Simulation summary

ZrNb2Mo2, (001) slab, with a thickness of about 9 Å, orientation given in the ordered crystal's own axes | HSEsol | work function: 4.63 eV
Zr5TaZn4(110) slab (space group P4/mmm, no. 123), 7.1 Å thick layer | DFT-PBEsol | work function: 4.15 eV